When the reaction O-H* + O-Ti(C5H5)(NMe2)2* → (O)2Ti(C5H5)(NMe2)* + HNMe2 (later ligand exchange; following O-H* + TiCp(NMe2)3 → O-Ti(C5H5)(NMe2)2* + HNMe2; the grafted Ti is bonded to one O of the surface) on amorphous SiO2 with 4.1 OH per nm² (1.45 nm² cell) is calculated with r2SCAN+rVV10 (remark: one patch of a glass that a learned potential made), the new Ti-O bond length in the product is 1.87 Å.